| compound | space group | system | theory | calculated BGN [eV] | valence-band offset relative to the perfect crystal (positive when the edge is higher) [eV] | E_CBM − E_CBM(perfect crystal) [eV] | calculated energy gap Eg of the pristine crystal (no fault) [eV] |
|---|---|---|---|---|---|---|---|
| SiC | P63mc | single Shockley stacking fault (2,4) on (0001), 6H polytype, Zhdanov numbers counted towards the Si face, repeated every 45 Å | HSE06 on r2SCAN geometries | 0.173 | 0.011 | -0.162 | 2.913 |